DFT results

## La₂N₂S (space group C2/c)
strained cells' stresses (r²SCAN+rVV10) results
longitudinal (P-wave) modulus fed into AMSET: 171 GPa

## CaMgS2 (space group R-3m)
strained cells' stresses (r²SCAN+rVV10) results
longitudinal (P-wave) modulus fed into AMSET: 134 GPa

## K₂ZnTe₂ (space group Ibam), temperature: 600, carriers: electrons, doping: 19
r2SCAN results
longitudinal (P-wave) modulus fed into AMSET: 31 GPa

## Sr₂SiS₄ (space group P2₁), temperature: 600, bands: hse06, carriers: holes, doping: 19
strained cells' stresses (r²SCAN+rVV10) results
longitudinal (P-wave) modulus fed into AMSET: 66 GPa

## AgInTeSe (space group I2₁2₁2₁), temperature: 600, bands: hse06, carriers: electrons, doping: 19
strained cells' stresses (r²SCAN+rVV10) results
longitudinal (P-wave) modulus fed into AMSET: 65 GPa

## ordered Mg₀.₂₅Cd₀.₂₅Zn₀.₅Te (space group I-4), temperature: 900, bands: hse06, carriers: electrons, doping: 19
strained cells' stresses (r²SCAN+rVV10) results
longitudinal (P-wave) modulus fed into AMSET: 70 GPa

## ordered Mg₀.₂Zn₀.₈S (space group I-4), temperature: 600, bands: hse06, carriers: electrons, doping: 19
strained cells' stresses (r²SCAN+rVV10) results
longitudinal (P-wave) modulus fed into AMSET: 118 GPa

## La₃Cu₃Sb₄ (space group I-43d)
strained cells' stresses (r²SCAN) results
longitudinal (P-wave) modulus fed into AMSET: 139 GPa

## Ag₂MgGeTe₄ (space group I-4), temperature: 900, carriers: electrons, doping: 19
r2SCAN results
longitudinal (P-wave) modulus fed into AMSET: 60 GPa

## ordered ZnGe₀.₅Si₀.₅N₂ (space group P2₁)
strained cells' stresses (r²SCAN) results
longitudinal (P-wave) modulus fed into AMSET: 352 GPa

## CaMg5O6 (space group C2/m), temperature: 900, bands: hse06, carriers: electrons, doping: 19
strained cells' stresses (r²SCAN) results
longitudinal (P-wave) modulus fed into AMSET: 307 GPa

## LiGaSi (space group F-43m)
strained cells' stresses (r²SCAN) results
longitudinal (P-wave) modulus fed into AMSET: 141 GPa

## InI2 (space group Pnna)
strained cells' stresses (r²SCAN+rVV10) results
longitudinal (P-wave) modulus fed into AMSET: 22 GPa

## CuCd₂GaTe₄ (space group I-42m)
strained cells' stresses (r²SCAN) results
longitudinal (P-wave) modulus fed into AMSET: 72 GPa

## RbMg₄P₃ (space group R-3m)
strained cells' stresses (r²SCAN+rVV10) results
longitudinal (P-wave) modulus fed into AMSET: 86 GPa

## ordered MgTe₀.₇₅Se₀.₂₅ (space group P-4m2)
strained cells' stresses (r²SCAN+rVV10) results
longitudinal (P-wave) modulus fed into AMSET: 60 GPa

## Cu₂MgGeTe₄ (space group I-42m), temperature: 600, carriers: electrons, doping: 19
strained cells' stresses (r²SCAN+rVV10) results
longitudinal (P-wave) modulus fed into AMSET: 81 GPa

## ordered Ga₀.₅Al₀.₅N (space group P3m1), temperature: 300, carriers: electrons, doping: 19
r2SCAN results
longitudinal (P-wave) modulus fed into AMSET: 368 GPa

## Cu2InAlO4 (space group P-3m1)
strained cells' stresses (r²SCAN) results
longitudinal (P-wave) modulus fed into AMSET: 227 GPa

## Cu2Al2Te3Se (space group C2)
strained cells' stresses (r²SCAN+rVV10) results
longitudinal (P-wave) modulus fed into AMSET: 99 GPa

## Ba3SrMo4O16 (space group P1)
strained cells' stresses (r²SCAN+U) results
longitudinal (P-wave) modulus fed into AMSET: 102 GPa

## Ba₃TaP₃O (space group Pnma)
strained cells' stresses (r²SCAN+rVV10) results
longitudinal (P-wave) modulus fed into AMSET: 70 GPa

## AgAlSnSe₄ (space group I-4)
strained cells' stresses (r²SCAN) results
longitudinal (P-wave) modulus fed into AMSET: 52 GPa

## CaIn₂O₄ (space group Fd-3m)
strained cells' stresses (r²SCAN) results
longitudinal (P-wave) modulus fed into AMSET: 191 GPa